Calculated properties

[r2SCAN] In2Ga3Al2P7 (space group R3m), +1.5% uniaxial strain along [1-100], other dimensions held: average distance from each atom to its closest neighbor = 2.390 Å, shortest Ga nearest-neighbour distance = 2.356 Å, maximum distance from Ga to its first-shell neighbors = 2.427 Å
[PET-OMAD-S (machine-learned potential)] InGa3Al3As7 (space group R3m): bulk elastic modulus = 63 GPa
[HSE03] Na3VTe4 (space group I-43m, cubic): calculated E_gap = 0.7 eV
[PBEsol] Mn3Pt4Ni (space group Cmmm, orthorhombic), +3.6% [100] uniaxial strain, lateral dimensions fixed (remark: doubtful): strain energy = 15.13 meV/atom